First-principles data

RbLiZrS3 in Cmcm, orthorhombic by r²SCAN => effective electron mass in the c direction 0.33 m₀, electron effective mass along [100] 0.52 m₀
FrCrTe2 in R3m, rhombohedral by r²SCAN+rVV10 => m_e* (∥ ab) 0.78 m₀, effective electron mass in the c direction 42 m₀
ordered Cd0.5Zn0.5O in P-4m2, tetragonal by r²SCAN => m_e* (∥ ab) 0.10 m₀, effective electron mass in the c direction 0.13 m₀
Ca2TeO5 in P21/c, monoclinic by r²SCAN => effective electron mass in the b direction 0.57 m₀, electron mass 5° off the a-axis 0.58 m₀, electron effective mass at 5° from the normal to the ab plane 0.78 m₀
Li3CaCuN2 in Imma by r²SCAN => electron effective mass along [100] 0.14 m₀, effective electron mass in the b direction 0.33 m₀
FrK2TaPo4 in I-42m, tetragonal by r²SCAN+rVV10 => m_e* (∥ ab) 1.1 m₀, effective electron mass in the c direction 0.61 m₀
Ba2SiAs2 in P21/c by r²SCAN+rVV10 => electron effective mass at 5° from the normal to the ab plane 0.30 m₀, effective electron mass in the b direction 0.53 m₀, electron mass 5° off the a-axis 0.87 m₀
C17H13BF2N2O in P-1, triclinic by r²SCAN+rVV10 => electron mass 9° off the a-axis 20 m₀, conduction-band effective mass at 17° from [1−1−1] 24 m₀
C32H22Cd2N6O14 in P-1, triclinic by r²SCAN+rVV10 => electron effective mass along [100] 38 m₀
C14H12CdN6O2S2 in P21/c, monoclinic by r²SCAN+rVV10 => effective electron mass at 9° to the c direction 4.0 m₀, electron mass in a direction 9° away from the perpendicular to the b–c plane 11 m₀, effective electron mass in the b direction 20 m₀
C10H12CdO8 in C2/c, monoclinic by r²SCAN+rVV10 => effective electron mass in the b direction 6.7 m₀, electron effective mass along [100] 9.6 m₀
C13H17NO3 in P-1, triclinic by r²SCAN+rVV10 => conduction-band effective mass at 23° from [110] 3.1 m₀, conduction-band effective mass at 8° from [101] 4.7 m₀, conduction-band effective mass at 15° from [1−1−1] 6.3 m₀
BaCe2FeS5 in I4/mcm, tetragonal by r²SCAN => m_e* (∥ ab) 12 m₀, effective electron mass in the c direction 2.2 m₀
BiPoBr in P3m1 by r²SCAN+rVV10 => m_e* (∥ ab) 0.12 m₀, effective electron mass in the c direction 0.33 m₀
Rb2GdTbTe4 in P-3m1, trigonal by r²SCAN+rVV10 => m_e* (∥ ab) 0.54 m₀, effective electron mass in the c direction 0.72 m₀
C14H12FeN2O6 in C2/c by r²SCAN+rVV10 => effective electron mass in the b direction 4.8 m₀, conduction-band effective mass at 2° from [10−1] 5.2 m₀, conduction-band effective mass at 28° from [101] 14 m₀
K3DyY2S6 in C2/m, monoclinic by r²SCAN+rVV10 => electron effective mass along [100] 0.51 m₀, effective electron mass in the b direction 0.51 m₀, effective mass of electrons along the ab-plane normal 0.72 m₀
Ag2PtF6 in R-3, rhombohedral by r²SCAN+rVV10 => m_e* (∥ ab) 4.9 m₀, effective electron mass in the c direction 4.3 m₀
mullite-type YMn2O5 by r²SCAN+U => effective electron mass in the c direction 1.8 m₀, effective electron mass in the b direction 23 m₀, electron effective mass along [100] 28 m₀
Ba3B2N4 in Immm, orthorhombic by r²SCAN => effective electron mass in the b direction 0.88 m₀, electron effective mass along [100] 0.95 m₀, effective electron mass in the c direction 2.0 m₀
K2DyHoO4 in P2/m, monoclinic by r²SCAN => conduction-band effective mass at 5° from [10−1] 0.66 m₀, m_e* perpendicular to that axis 0.70 m₀
In3AsSe2S in Pmn21, orthorhombic by r²SCAN+rVV10 => electron effective mass along [100] 0.11 m₀, effective electron mass in the c direction 0.14 m₀, effective electron mass in the b direction 0.16 m₀
MnCr3(PO4)4 in Pm, monoclinic by r²SCAN+U => effective electron mass in the b direction 1.3 m₀, electron effective mass along [100] 14 m₀
CsLiF2 in C2/c by r²SCAN => effective electron mass in the b direction 0.48 m₀, conduction-band effective mass at 10° from [101] 0.53 m₀, electron mass 24° off the a-axis 0.54 m₀
Li2Ag2HgF6 in C2/m, monoclinic by r²SCAN => conduction-band effective mass at 5° from [101] 0.49 m₀, effective electron mass in the b direction 0.51 m₀, conduction-band effective mass at 12° from [10−1] 0.61 m₀
SrCa7Mn6Ti2O24 in Amm2, orthorhombic by r²SCAN+U => electron effective mass along [100] 0.33 m₀, effective electron mass in the c direction 0.83 m₀, effective electron mass in the b direction 0.84 m₀
FeSb3(PO4)6 in R3, rhombohedral by r²SCAN+U => m_e* (∥ ab) 17 m₀, effective electron mass in the c direction 21 m₀
ordered GeSe1.5S0.5 in Cm, monoclinic by r²SCAN+rVV10 => electron mass in a direction 16° away from the perpendicular to the b–c plane 0.44 m₀, effective electron mass in the b direction 0.59 m₀, effective electron mass at 16° to the c direction 0.60 m₀
Sr3LuRhO6 in R-3c by r²SCAN => m_e* (∥ ab) 7.3 m₀, effective electron mass in the c direction 4.7 m₀
Cs4HI2Br in P2/m by r²SCAN+rVV10 => effective electron mass in the b direction 0.56 m₀, conduction-band effective mass at 3° from [101] 0.59 m₀, conduction-band effective mass at 3° from [10−1] 1.3 m₀
CsPbTbCl6 in P312, trigonal by r²SCAN+rVV10 => m_e* (∥ ab) 2.5 m₀, effective electron mass in the c direction 3.0 m₀
RbHfSe3 in C2/m, monoclinic by r²SCAN+rVV10 => effective electron mass in the b direction 1.0 m₀, electron effective mass at 20° from the normal to the ab plane 1.6 m₀, effective mass of electrons in the [10−1] direction 23 m₀